Computed values

Q: What does r2SCAN meta-GGA give for CuSb3(PO4)6 (R3)?
A: The shear modulus is 50.4 GPa, the Young's modulus is 123 GPa, the Poisson ratio (ν) is 0.22, the density is 3.80 g cm⁻³, the bulk modulus under hydrostatic loading is 73.5 GPa and the universal anisotropy index (5G_V/G_R + K_V/K_R − 6) is 0.40.

Task: estimate the r2SCAN meta-GGA result for La2Ni3AgSi4 (P-4m2).
Answer: bare Drude plasma energy 4.46 eV, minimum principal-axis bare plasma energy ħω_p,min 3.46 eV, energy of the lowest plasmon mode 15.12 eV, solar absorptivity of the opaque material 45 %, visible light transmittance of a 10 nm film 32 % and energy width ΔE of the hyperbolic window 0.00 eV

Q: What does r2SCAN meta-GGA give for Zr3NiAu2Zn3 (P-62m)?
A: The lightness in the CIE L*a*b* color space is 80, the CIE 1976 a* coordinate is -1, the CIE 1976 b* coordinate is 4 and the C* value in CIELAB color space is 5.

Task: estimate the r2SCAN meta-GGA result for CuCdZnF6 (P-31c).
Answer: volume 12.7 Å^3/atom